SrZnBiH (space group P3m1, no. 156), (11-20) face, 6.7 Å thin film / optB88-vdW / ionization energy 4.44 eV
KAg2PSe4 (space group I-42m), (100) surface, 6.8 Å film / r2SCAN+rVV10 / ionization energy 4.98 eV